Computed values

Task: estimate the DFT-HSE06 result for WCdBa₂O₆ (C2/m, No. 12).
Answer: computed bandgap 4.69 eV

Task: estimate the r2SCAN+rVV10 result for NiRb₂Cl₆ (I4/mmm, No. 139).
Answer: ΔE_f -1.40 eV atom⁻¹

Q: What does DFT-r2SCAN give for InMg₂Y₂ (I4/mmm, No. 139)?
A: The max. atomic moment is 0.15 μB, the saturation magnetic polarisation J_s is 0.00 T, the absolute spin polarisation at the Fermi level is 0.0 % and the E(lowest non-FM order) − E(FM) is -5 meV per magnetic atom.

Q: What does DFT-HSE06 give for MoHgSr₂O₆ (C2/m, No. 12)?
A: The computed lowest direct bandgap is 2.94 eV.

Task: estimate the DFT-r2SCAN result for Rb6Cd8O11 (P21/c).
Answer: crystallographic density D_x 5.57 g/cm3, signed distance to the hull of all other phases (positive above) 6 meV/atom and cohesive energy 3.02 eV atom⁻¹

Q: What does DFT-r2SCAN give for Bi₂Cs₂O₅ (P4/mmm, No. 123)?
A: The minimum plasma energy over polarizations is 0.31 eV, the α_sol (flat surface) is 61 %, the −ε_1/ε_2 at 633 nm is 0.00, the optical reflectance for 633 nm light is 20 %, the T_vis (daylight, 10 nm thick film) is 82 % and the polarised reflectance contrast ΔR at 633 nm is 9 points.

Task: estimate the DFT-HSE06 result for Ag₂KP (I4/mmm, No. 139).
Answer: computed bandgap 0.78 eV

Task: estimate the r2SCAN+rVV10 result for Cs2SrCl4 (I-42d).
Answer: mean atomic volume 32.4 Å3/atom

Task: estimate the DFT-r2SCAN result for Li2MgIn (Fm-3m).
Answer: hyperbolic bandwidth 0.00 eV, L* 87 and minimum plasma energy over polarizations 6.72 eV

Task: estimate the DFT-HSE06 result for KCsCl₂F₄ (R3̄m, No. 166).
Answer: magnetic moment per atom 0.00 μ_B/atom

Task: estimate the r2SCAN+rVV10 result for BaAgF5 (I-4m2).
Answer: magnetic moment per atom 0.00 μ_B/atom

Q: What does DFT-r2SCAN give for Al₅AgLi₂ (P4/mmm, No. 123)?
A: The crystallographic density D_x is 3.31 g/cm3, the signed distance to the hull of all other phases (positive above) is 70 meV/atom, the cohesive energy is 3.07 eV atom⁻¹ and the total DOS at the Fermi energy is 0.30 per eV per atom.